Formula & Symmetry & System & Method & Remark & Result \\
\hline
YTeBr & Pmmn & sheet, 2 layers & HSE06+D3 & - & calculated minimum direct energy gap 2.254 eV \\
Ba$_4$Si$_2$Te$_7$S & No. 6 & - & r2SCAN & - & mean nearest-neighbour distance of S 2.134 angstrom; mean nearest-neighbour distance of Te 2.529 angstrom \\
RuRh3 & - & (100) film, about 8 Å thick, with Os for the outermost Ru & r2SCAN & - & N(E) within ~0.2 eV of E$_F$ 1.520 states/eV per atom \\
Mn$_5$Si & No. 189 & neutral antisite Si on the Mn sublattice (SiMn) (next to 9 Mn and 3 Si), 36-atom simulation cell, Mn-rich chemical potentials & r2SCAN & doubtful: the reference from which the result counts may be unsound & energy of formation -5.4 eV \\